Calculated properties

- antipolar o-HfO2 (Pbca) with 3.12% of cation sites occupied by Ba and 3.12% by Mo, stress-free, one quasi-random Hf30BaMoO64 cell: r2SCAN (remark: not checked against measurements) total energy relative to the ferroelectric orthorhombic phase (Pca21) -17.0 meV per formula unit
- antipolar o-ZrO2 (Pbca) with 6.25% of cation sites occupied by Mg and 6.25% by W, stress-free, one quasi-random Zr28Mg2W2O64 cell: r2SCAN (remark: not checked against measurements) total energy relative to the ferroelectric orthorhombic phase (Pca21) -2.7 meV per formula unit
- Ba-doped antipolar orthorhombic Pbca Hf0.75Zr0.25O2 with 3.12% Ba on the cation sites and 1.56% charge-compensating O vacancies on the O sites, stress-free, one quasi-random Hf23Zr8BaO63 cell: r2SCAN (remark: not checked against measurements) total energy relative to the ferroelectric orthorhombic phase (Pca21) -17.5 meV per formula unit
- antipolar ZrO2 (Pbca, No. 61) with 1.56% C occupancy of the anion positions and 1.56% of the O positions unoccupied to compensate, stress-free, Zr32CO62 cell: PBEsol (remark: not checked against measurements) total energy relative to the ferroelectric orthorhombic phase (Pca21) -8.9 meV per formula unit
- Ca/Mo co-doped tetragonal HfO2 (P42/nmc) with 3.12% Ca and 3.12% Mo on the cation sites, stress-free, one quasi-random Hf30CaMoO64 cell: r2SCAN+rVV10 (remark: this method missed its lab check) total energy relative to the ferroelectric orthorhombic phase (Pca21) 45.7 meV per formula unit
- nonpolar orthorhombic Pbcn polymorph of HfO2 at cation fractions of 6.25% Sr and 12.5% Nb, stress-free, one quasi-random Hf26Nb4Sr2O64 cell: PBEsol (remark: not checked against measurements) total energy relative to the ferroelectric orthorhombic phase (Pca21) 26.2 meV per formula unit
- m-phase ZrO2 (P21/c) containing scandium at 9.38% and vanadium at 9.38% of all cations, stress-free, one quasi-random Zr26Sc3V3O64 cell: r2SCAN (remark: not checked against measurements) total energy relative to the ferroelectric orthorhombic phase (Pca21) -37.3 meV per formula unit
- Sr/Nb co-doped tetragonal Hf0.5Zr0.5O2 (P42/nmc) with 6.25% Sr and 12.5% Nb on the cation sites, stress-free, one quasi-random Hf13Zr13Nb4Sr2O64 cell: HSE06 on r2SCAN+rVV10 geometries (remark: the same calculation in r2SCAN+rVV10 missed its lab check; the tetragonal cell is distorted, and is tetragonal only on average) total energy relative to the ferroelectric orthorhombic phase (Pca21) 0.2 meV per formula unit